gaseous CH2FI, name: fluoroiodomethane
functional: ωB97X-D3(BJ)
E_ZPE: 0.823 eV
lowest harmonic frequency: 279 cm⁻¹
highest harmonic vibrational frequency: 3207 cm⁻¹

CH₃CH(CH₃)NC(CH₃)N* dissociation to CH₃C(CH₃)NC(CH₃)N* + H* at the (111) surface of copper
functional: r²SCAN+rVV10//rev-vdW-DF2
remark: the same calculation in rev-vdW-DF2 missed its lab check
activation energy from the adsorbed reactant: 1.02 eV

hexagonal wurtzite AlN, (0001) thin film, +3% epitaxial strain, lowest unconstrained path found for ferroelectric switching of 48 f.u.
functional: r²SCAN+rVV10
volume per cation at the transition state: 21.77 Å3
c/a (TS): 1.539
computed energy band gap (at the transition state): 3.98 eV

gaseous Zr(NH2)3(NMe2)
functional: PBE0-D3(BJ)
shortest center-to-ligand Zr-N distance: 2.029 Å
d_max(Zr-N), center to ligand: 2.056 Å
IAO atomic charge at the Zr centre: 1.47 e
QTAIM atomic charge q(Zr) at the central atom: 2.46 e

wurtzite Al0.83Sc0.17N with Ga on 50% of the cation sites, stress-free, one quasi-random Ga24Al16Sc8N48 cell
functional: DFT-HSE06
remark: the same calculation in r2SCAN+rVV10 missed its lab check
electromechanical coupling coefficient k_t²: 6.1 %

gas-phase dissociation HfMe(NMe2) → Hf(NMe2) + CH3
functional: r²SCAN-D4//ωB97X-D3(BJ)
remark: not checked against measurements; the spin-orbit correction may lower a closed shell slightly too much
bond dissociation energy at 0 K: 2.95 eV

Pca2₁ Hf₀.₅Zr₀.₅O₂ with 3.12% Mg on cation sites, compensated by vacancies on 1.56% of O sites, (111)-oriented film at +3% biaxial strain, single Zr₁₆Hf₁₅MgO₆₃ special quasirandom structure, lowest unconstrained polarization-switching path found for 32 formula units
functional: DFT-r2SCAN
remark: not checked against measurements
polarization reversal barrier: 26.0 meV per formula unit

bare Mo(110) versus amorphous SiO2 with 4.1 OH per nm², initial uptake of Mo(CO)6 after the inhibitor (dimethylamino)trimethylsilane (100 Pa; a full layer wherever it stays), precursor at 10 Pa
functional: transition-state theory on rev-vdW-DF2//r²SCAN+rVV10 (no better than guessing on published processes)
remark: this method missed its lab check on sticking probabilities; first steps on ideal surfaces, not a film's selectivity; one patch of a glass that a learned potential made; the slab has a lower form; this approach missed its lab check on selectivity; uptake on Mo(110) is rough; uptake on SiO2 is rough
base-10 logarithm of the uptake rate on Mo(110) relative to SiO₂ at 150 °C: 14.3
base-10 logarithm of the uptake rate on Mo(110) relative to SiO₂ at 250 °C: 11.3

gas-phase dissociative electron attachment e⁻ + WOF4(NHMe2) → WF4(NHMe2) + O⁻
functional: ωB97M-V//ωB97X-D3(BJ)
remark: not checked against measurements
thermochemical threshold at 0 K: 5.53 eV

a free-standing (011) film of 16 cation layers cut from monoclinic (P21/c) Hf0.5Zr0.5O2, Hf and Zr in alternate planes, bare
functional: r²SCAN+rVV10
remark: not checked against measurements; the k-mesh can miss a band edge
bulk-referenced EA on the higher-vacuum-level side of the slab: 2.06 eV
E_vac − E_CBM(bulk) at the face with the lower vacuum level: 2.02 eV

the aqueous cleavage of the Ge-H bond of Ge(SiH3)2(OH)-H (a cluster model of SiGe) by HF2⁻, 3 further explicit waters, etchant at 1 mol/L, direct path with no adduct
functional: ωB97M-V/SMD//B3LYP-D4
remark: this method missed its lab check
G_rel of the reactant complex (RC) at 25 °C, with the infinitely separated reactants set to zero: 20.3 kJ/mol
transition-state Gibbs energy with respect to the separated reactants at 25 °C (Ge-F bond forming, Ge-H bond breaking, hydrogen transfer): 109.3 kJ/mol
Gibbs free energy of the product complex relative to the separated reactants at 25 °C: -8.8 kJ/mol

Cl_i defect in amorphous In-Ga-Zn oxide, cation ratio In:Ga:Zn = 1:1:2, mean over sites, Fermi level at the conduction band minimum, against ½Cl₂
functional: DD-PBE0
remark: a learned potential made the glass; not checked against measurements
E^f (q = -1): -1.45 eV

Ruddlesden–Popper (RP) compound Sr₂HfO₄, (001)-oriented film under 0% biaxial strain, space group P42/ncm, axes of the ideal Ruddlesden-Popper cell with a ≤ b
functional: DFT (LDA)
remark: the same calculation in PBEsol on the r2SCAN+rVV10 structure missed its lab check
electronic contribution to the permittivity along a: 4.12
high-frequency dielectric constant along b: 4.12
optical permittivity ε_∞ along c: 4.09

Cr3Si-type Zr₃Hg, cell and coordinates from the r²SCAN meta-GGA
functional: HSE06 + Boltzmann transport with a constant relaxation time
remark: the same calculation in r2SCAN missed its lab check on Hall coefficients for a constant mean free path
ordinary Hall effect (OHE) coefficient at 295 K (weak field, negative for electrons): -0.217 ×10⁻¹⁰ m³/C

monoclinic ZrO2 in P21/c, Ti on Zr's site, charge -2, spin 1, about C1 symmetry, nucleus: O with 3 Zr at 2.11 to 2.20 Å and 1 Ti at 2.26 Å, 2.26 Å from the atom with the most spin
functional: PBEsol on HSE06 geometries
¹⁷O isotropic hyperfine coupling constant: 2.35 MHz
¹⁷O anisotropic hfi parameter (A∥ − a)/2: -1.19 MHz
nuclear quadrupole coupling constant of ¹⁷O: -0.53 MHz
N↑ − N↓ in the atom's Voronoi cell: 0.039 electrons

Ni2ZrAl in Fm-3m
functional: TASK
remark: not checked against measurements; the lattice has imaginary phonons at 295 K in one or more functionals
total Fermi surface area, summed over both spins: 32.3 Å⁻²
average carrier speed at the Fermi level: 4.27 ×10⁵ m/s
g(E_F), electronic density of states per atom at the Fermi level: 0.718 states/(eV atom)

clean TaC(100) surface with an adsorbed Rh_5 cluster, prior to any reaction with the substrate
functional: DFT-PBEsol
remark: the same calculation in r2SCAN+rVV10 missed its lab check; a larger cell may hold a lower, longer shape
energy of the heaped or upright form less the flat-lying form: 0.18 eV

HfO₂/SiO₂/Si(001), added As atom (bonded to 1 O at 1.83 Å and 2 Si at 2.38 to 2.39 Å; 0.5 Å into the Si from the Si/SiO2 interface at the channel's upper face) at a Si dangling bond (backed by two Si and one O) with As in place of the Si (charge 0; 0.5 Å into the Si from the Si/SiO2 interface at the channel's upper face) in a stack
functional: DFT-HSE06
remark: one small model of the interface
ground-state IAO charge of As: 0.37 e

face-centered cubic Rh, vacancy-mediated vanadium diffusion on the Rh sublattice, path: the lowest for long-range travel
functional: DFT-r2SCAN
remark: a rival form or path lies close; the same calculation in PBEsol missed its lab check
migration volume (positive if pressure raises the barrier): 2.8 Å3
strain derivative of the migration barrier for biaxial strain in the (111) plane (tensile positive), minimum over orientations: -103 meV/%
biaxial strain sensitivity of the activation energy for migration, (111) plane, tension positive, signed maximum over orientations: -34 meV/%
smallest signed change in migration barrier per unit tensile strain over all orientations, uniaxial stress along [100]: -97 meV/%
max. dE_m/dε over orientations (uniaxial stress ∥ [100], tensile ε > 0): 20 meV/%

amorphous SiO₂ with 4.1×10¹⁴ OH/cm², reaction O-H* + MoO2Cl2 → O-MoO2Cl* + HCl at a full inhibitor layer of (3-aminopropyl)triethoxysilane (bound by APTES + H* → SiC7H18NO2* + C2H6O; 1.4 per nm²), 1.45 nm² slab cell, gas phase at 10 Pa
functional: transition-state theory on optB88-vdW//r²SCAN+rVV10
remark: not checked against measurements; an unconfirmed saddle; one patch of a glass that a learned potential made; the separated products may be too high; the slab has a lower form; with estimated vibrations
common logarithm of the net per-site reaction rate in s⁻¹ at 250 °C, competition from other reactions ignored: -3.3
common logarithm of the net per-site reaction rate in s⁻¹ at 400 °C, competition from other reactions ignored: -2.8
common logarithm of the net per-site reaction rate in s⁻¹ at 550 °C, competition from other reactions ignored: -2.5

gas-phase reaction SiCl → Si + Cl
functional: a collision-limit estimate on r²SCAN-D4//PBE0-D3(BJ)
remark: not checked against measurements
log10 of the upper-bound first-order rate constant (s⁻¹) in the high-pressure limit at 200 °C: -32.7
log10 of the upper-bound first-order rate constant (s⁻¹) in the high-pressure limit at 300 °C: -24.4
log10 of the upper-bound first-order rate constant (s⁻¹) in the high-pressure limit at 400 °C: -18.5

gaseous Ir(MeCp)(CO), name: carbonyl(methylcyclopentadienyl)iridium
functional: ωB97X-D3(BJ)
remark: a ground state's spin is unsure
q_Hirshfeld(Ir): 0.02 e
Hirshfeld charge q(MeCp): 0.06 e
carbonyl ligand Hirshfeld charge q(CO): -0.08 e
Hirshfeld spin population ρ_spin(Ir): 1.40
Hirshfeld ρ_spin(MeCp): 0.39
unpaired spin population on the carbon monoxide ligand from Hirshfeld analysis: 0.20

Hf₀.₂₅Zr₀.₇₅O₂ (Pca2₁), fully relaxed (zero stress), one Zr₂₄Hf₈O₆₄ SQS realization, single ferroelectric domain, Voigt axes 1 ∥ long lattice vector and 3 ∥ P counted from fluorite
functional: DFT-r2SCAN
remark: not checked against measurements
d33: -1.8 pm/V
d31: -3.7 pm/V
d32: -2.6 pm/V
d15: -3.5 pm/V
d24: 8.0 pm/V
effective piezoelectric coefficient d33,f of a clamped film along c: -3.69 pm/V

Zr₇P₄ in C2/m, #12, r²SCAN geometry, b < c < a setting
functional: r²SCAN + Boltzmann transport with a constant relaxation time
remark: this method missed its lab check on Hall coefficients for a constant mean free path; the mean Hall coefficient's sign depends on the scattering that is assumed; so anisotropic that a polycrystal's value can lie far from the mean
295 K ordinary Hall coeff. (low field, avg. over directions, − for electrons, + for holes): 4.40 ×10⁻¹⁰ m³/C

gaseous Co(SiCl3)⁻, quartet, anion of: (trichlorosilyl)cobalt
functional: ωB97X-D3(BJ)
remark: a ground state's spin is unsure
internuclear separation R(Co–Si): 2.364 Å

amorphous Al2O3 with 7.2 OH per nm², reaction [C6H6N]* + WCl5 → Cl* + [C6H6N]WCl4 at a full inhibitor layer of aniline (bound by aniline + OH* → C6H6N* + H2O; 4.5 per nm²), less one molecule per cell,, 1.11 nm² cell
functional: r²SCAN+rVV10
remark: one patch of a glass that a learned potential made; the slab has a lower form
d_TS(W–N), reacting atoms: 3.04 Å
d_TS(Cl–Al), reacting atoms: 3.67 Å
d_TS(W–Cl), reacting atoms: 2.51 Å
d_TS(N–Al), reacting atoms: 1.87 Å

gaseous TiCl3(NEtMe), name: trichloro(ethylmethylamido)titanium
functional: r²SCAN-D4//ωB97X-D3(BJ)
remark: not checked against measurements; the ion is at best metastable
AIE: 8.40 eV

SiH2(NMe2)2 adsorbed on β-Si3N4(0001) with 6.0 NH2 and 6.0 NH per nm², coverage 0.67 × 10¹⁴ cm⁻², molecular state
functional: r²SCAN+rVV10
closest nonbonded H···H contact between adsorbate and surface: 2.30 Å

AlCl₃/hydroxylated wz-ZnO(0001) with a bridging OH coverage of 5.6 nm⁻², coverage 0.92 per nm², reacted: split into AlCl2 (on O and Zn) and Cl (on Zn), 1 Al-Cl bond opened
functional: HSE06-D3//r²SCAN+rVV10
remark: not checked against measurements; the slab has an unscreened polarization field; counts from the monomer, though the vapour can be largely dimers; other products may be lower
reactive adsorption energy E_ads vs. gas-phase adsorbate (more negative = stronger binding): -5.25 eV

C54 TiSi₂, pair made of a Ti-site vacancy and Ru incorporated on the Ti sublattice, in the lowest-energy configuration along its migration path
functional: DFT-r2SCAN
remark: a rival form or path lies close; not checked against measurements
lowest eigenvalue of the elastic dipole tensor (positive for lattice expansion): -12.9 eV
P_2, elastic dipole tensor eigenvalue with P_1 ≤ P_2 ≤ P_3 (positive for expansion): -9.2 eV
largest principal value of the elastic dipole tensor (positive for lattice expansion): -5.2 eV

a-In–Ga–Zn–O with cation ratio In:Ga:Zn = 4:2:3, Zn atom (neighbours O at 1.89, 1.92, 2.03 and 2.13 Å; H at 1.80 Å; nearest metal Zn at 2.94 Å; 1.8 Å from the defect) at interstitial H (charge 0; as H on metal; nearest metals Zn at 1.8 Å, In at 2.0 Å, Zn at 3.1 Å, In at 3.1 Å and Zn at 3.1 Å)
functional: LAK on r²SCAN geometries
remark: a learned potential made the glass; the structure isn't a minimum in HSE06; this form is never the stable one in HSE06
s-like net spin within the atom's PAW radius: -0.013 electrons
p spin population ρ_p inside the atom's PAW sphere: -0.012 electrons
d-orbital spin population in the atom's PAW sphere: 0.104 electrons

the reactant complex of the gas-phase ligand exchange TaBr5 + AlI3 → TaBr4I + AlBrI2, singlet
functional: r²SCAN-D4//ωB97X-D3(BJ)
remark: not checked against measurements
enthalpy at 298 K with respect to the infinitely separated reactants: -39.0 kJ/mol